Computed values

compound	system	functional	remark	solution energy (taking up rutile TiO2 and giving off monoclinic HfO2) [eV per Ti]	change on doping in the vacuum-level step (face near the dopants minus far face) [eV]
freestanding (001)-oriented antipolar Pbca HfO2 thin film with a thickness of 6 cation layers	(hkl) on the 10.0 × 5.2 × 5.0 Å cell, no adsorbates, 1 Ti replacing Hf per 52 Å² in-plane cell, dopants in the outermost cation plane	PBEsol on r2SCAN+rVV10 geometries	not checked against measurements	-0.695	-0.49